A slab model of the (010) surface of Cs2Se (caesium selenide) (with a thickness of about 10 Å) was studied in HSEsol, where its electron affinity (EA) equals 0.80 eV. The (010) face of Ag2Cr2SiS6 (space group C2/m, monoclinic) (film thickness 10.2 Å) was studied in WC (remark: not the ground state), where its electron affinity (EA) equals 4.55 eV. Within HISS, the (010) surface of K2SrCd2O4 (space group C2/m) (7.4 Å film) is found to have an electron affinity (EA) of 1.70 eV. Within DFT (r2SCAN), the (010) face of Cs2Cd2SPo2 (space group C2/m, monoclinic) (film thickness 9.4 Å) is found to have an electron affinity (EA) of 2.87 eV.